First-principles data

With DFT-PBEsol, we obtain for Mg3TaN3 [Cmcm] (-1% biaxial strain in the (100) plane) an energy relative to the unstrained cell of 0.994 meV/atom and a mean in-plane stress, positive in tension of -1.228 GPa.
When RbI (Fm-3m) is measured, the band gap is 6.24 eV (from Wannier series limit, n=1 and 2 lines, optical exciton series). With B3PW91, we obtain for RbI (rubidium iodide) [#194] a theoretical smallest direct gap of 5.193 eV.
Calculations on Li2ZnSnS3Se [#1] with DFT-PBEsol yield a lowest optical phonon at the zone centre (negative if imaginary) of 80.10 cm⁻¹, a mean electronic relative permittivity of 5.534 and a long-wavelength refractive index (mean over directions) of 2.352.
With WC, we obtain for Na2LaScSeS3 [Pm] (+2% biaxial strain in the (010) plane, other dimensions held) an energy relative to the unstrained cell of 5.936 meV/atom and a mean in-plane stress, positive in tension of 1.937 GPa.